DFT results

RaPbSeO6 (space group P312), on the lattice of RaPbTeO6
functional: r2SCAN
remark: without LO-TO splitting
maximum zone-center phonon frequency (no LO-TO splitting): 631 cm-1

VPd (space group Pmma)
functional: optPBE-vdW
remark: without LO-TO splitting
maximum zone-center phonon frequency (no LO-TO splitting): 227 cm-1

InAlPAs (space group R3m)
functional: PET-OMAD-S (machine-learned potential)
remark: without LO-TO splitting
maximum zone-center phonon frequency (no LO-TO splitting): 411 cm-1

Sr2HfO4 (space group Pbam), +1.5% biaxial strain in the (001) plane
functional: PET-OMat-S (machine-learned potential)
remark: without LO-TO splitting
maximum zone-center phonon frequency (no LO-TO splitting): 600 cm-1

ZrPtZn (space group Cmcm)
functional: HSE06
remark: without LO-TO splitting
maximum zone-center phonon frequency (no LO-TO splitting): 219 cm-1

TiMo2Sb (space group Ama2)
functional: PBEsol
remark: without LO-TO splitting
maximum zone-center phonon frequency (no LO-TO splitting): 292 cm-1

Sc4GaN5 (space group I4/m)
functional: r2SCAN
remark: without LO-TO splitting
maximum zone-center phonon frequency (no LO-TO splitting): 586 cm-1

LaInAl (space group P6_3/mmc)
functional: HSE06
remark: doubtful: it relaxed to a cell whose proportions differ from the given one's by over 8%; without LO-TO splitting
maximum zone-center phonon frequency (no LO-TO splitting): 291 cm-1

NiPt (space group R-3m), +2.25% biaxial strain in the (10-10) plane
functional: CHGNet 0.3.0 (machine-learned potential)
remark: without LO-TO splitting
maximum zone-center phonon frequency (no LO-TO splitting): 179 cm-1

Ti2Ge5C7 (space group R3m), +2.4% biaxial strain in the (0001) plane
functional: PBEsol
remark: without LO-TO splitting
maximum zone-center phonon frequency (no LO-TO splitting): 748 cm-1

NaFePb2O6 (space group R3)
functional: MACE-MPA-0 (machine-learned potential)
remark: without LO-TO splitting
maximum zone-center phonon frequency (no LO-TO splitting): 562 cm-1

ScCdNi4 (space group F-43m), -2% uniaxial strain along [001]
functional: PBEsol
remark: without LO-TO splitting
maximum zone-center phonon frequency (no LO-TO splitting): 360 cm-1

Zn2CdTe3 (space group Cmc2_1)
functional: LDA
remark: without LO-TO splitting
maximum zone-center phonon frequency (no LO-TO splitting): 199 cm-1

SrPtGe2Si (space group I4mm)
functional: SevenNet-0 (machine-learned potential)
remark: without LO-TO splitting
maximum zone-center phonon frequency (no LO-TO splitting): 350 cm-1

In3Al2AsSb4 (space group R3m), -1% biaxial strain in the (10-10) plane
functional: PBEsol
remark: without LO-TO splitting
maximum zone-center phonon frequency (no LO-TO splitting): 350 cm-1

K2CdSnS4 (space group C2)
functional: PBEsol
remark: without LO-TO splitting
maximum zone-center phonon frequency (no LO-TO splitting): 345 cm-1